Computed values

* C4SiTi2W (Pm), neutral silicon interstitial, 32-atom simulation cell: AM05 near-Fermi-level density of states (DOS, window half-width ≈ 0.4 eV) 0.374 states/eV per atom
* B2Fe6Si (Immm), neutral silicon antisite on the boron site (9-fold site), 36-atom simulation cell: r2SCAN near-Fermi-level density of states (DOS, window half-width ≈ 0.4 eV) 0.648 states/eV per atom, spin polarisation in the vicinity of the Fermi level -37.71 %, net spin magnetic moment per cell 46.69 μB, highest spin magnetic moment among all atomic sites 2.326 μB